Computed values

We ran r2SCAN+U on Cs2 K1 O7 U2 [Cmcm, No. 63] and found that its saturation magnetisation μ_0M_s is 0.052 T.
When Cr1 Cs2 Cu1 Se4 [Fddd, No. 70] is calculated with r2SCAN+rVV10, the saturation magnetisation μ_0M_s is 0.047 T and the spin polarization at the Fermi level is 100 %.